## Hf2Nb4CN5 [P3m1]
rMS-RPBEl results
density of states within about 0.4 eV of the Fermi level: 0.309 states/eV per atom

## vanadium aluminum carbide MAX phase [P63/mmc], substitutional Sb on the Al site, substitution level 1/8
HSE06 results
density of states within about 0.4 eV of the Fermi level: 0.418 states/eV per atom

## Cs3PtO4 [I4/mmm], N substituting for O, 1 in 16
r²SCAN results
density of states within about 0.4 eV of the Fermi level: 0.863 states/eV per atom

## AuZnAg2Rh2Y6Mg6 [P-6]
PBEsol results
density of states within about 0.4 eV of the Fermi level: 0.743 states/eV per atom
energy of mixing from Mg3Y3RhAgZn and Mg3Y3RhAgAu in the P-6 structure: 2.309 meV/atom

## Fe10ZrSi2 [C2/m], neutral Si monovacancy, 26 atoms per supercell
r²SCAN+rVV10 results
density of states within about 0.4 eV of the Fermi level: 0.596 states/eV per atom
spin polarisation near the Fermi level: -28.20 %
net spin moment of the cell: 47.95 μB
largest spin moment on one atom: 2.878 μB

## NiPt2Co [Cm], substitutional Cu on the Ni site (site 3 of 3), substitution level 1/12
r²SCAN results
density of states within about 0.4 eV of the Fermi level: 0.868 states/eV per atom
spin polarisation near the Fermi level: -60.16 %
net spin moment of the cell: 44.14 μB
largest spin moment on one atom: 2.218 μB

## Co6WTaTi8 [I4/mmm]
TM results
density of states within about 0.4 eV of the Fermi level: 1.105 states/eV per atom

## Sc2PBi [P63/mmc], substitutional As on the Bi site, substitution level 1/8
r²SCAN+rVV10 results
density of states within about 0.4 eV of the Fermi level: 0.379 states/eV per atom

## MnSr2O3F [P4/nmm]
HSE06 results
remark: not the ground state
density of states within about 0.4 eV of the Fermi level: 0.002 states/eV per atom
largest spin moment on one atom: 3.403 μB

## Zn3AuIr2 [C2/m], substitutional In on the Zn site (8-fold site), substitution level 1/12
HSE06 results
density of states within about 0.4 eV of the Fermi level: 0.151 states/eV per atom

## Ni2Au3CuSn6 [P-3m1], neutral Cu-on-Au antisite (next to 1 Cu, 1 Ni and 6 Sn), 36-atom cell
AM05 results
density of states within about 0.4 eV of the Fermi level: 0.405 states/eV per atom

## Cu3Au-type SnPt3
r²SCAN results
density of states within about 0.4 eV of the Fermi level: 0.317 states/eV per atom

## 2H-NbSe2 [P63/mmc], Zr substituting for Nb, 1 in 8
r²SCAN+D3(BJ) results
remark: doubtful: the cells may differ in a second way, such as a distortion that only some of them made, so their differences needn't come from the stated change
density of states within about 0.4 eV of the Fermi level: 0.601 states/eV per atom

## PtNbB [Cmcm], neutral Nb monovacancy, 30 atoms per supercell
r²SCAN results
density of states within about 0.4 eV of the Fermi level: 0.440 states/eV per atom

## HfTa3V4C8 [Pm], Mo substituting for V (site 2 of 4), 1 in 8
PBEsol results
density of states within about 0.4 eV of the Fermi level: 0.415 states/eV per atom

## BiMo6Se8 [R-3]
r²SCAN+SOC results
density of states within about 0.4 eV of the Fermi level: 0.439 states/eV per atom

## Ag6SrBa2 [P-31m]
PBEsol results
density of states within about 0.4 eV of the Fermi level: 0.403 states/eV per atom

## NaBa3Nb2O9 [P-3m1]
HSE06 results
density of states within about 0.4 eV of the Fermi level: 0.504 states/eV per atom

## ReMo4S9Te [Cm]
HSEsol results
density of states within about 0.4 eV of the Fermi level: 0.257 states/eV per atom
spin polarisation near the Fermi level: 5.54 %
largest spin moment on one atom: 0.528 μB

## W2NbTa [P4/mmm], substitutional Ti on the Ta site, substitution level 1/8
PBEsol results
density of states within about 0.4 eV of the Fermi level: 0.771 states/eV per atom

## La5As4Sb [Immm]
HSE06 results
density of states within about 0.4 eV of the Fermi level: 0.072 states/eV per atom

## MgZrCu4 [F-43m], neutral Mg vacancy, 24-atom cell
HSE06 results
density of states within about 0.4 eV of the Fermi level: 0.412 states/eV per atom

## Cu4Ni4Sr3 [I-42m], substitutional Ca on the Sr site, substitution level 1/9
SG4 results
remark: doubtful: the average over energy may be far from the value at the Fermi level itself, and can even change the other way
density of states within about 0.4 eV of the Fermi level: 0.774 states/eV per atom

## Mo3Ti5 [Pmm2]
HSEsol results
density of states within about 0.4 eV of the Fermi level: 0.934 states/eV per atom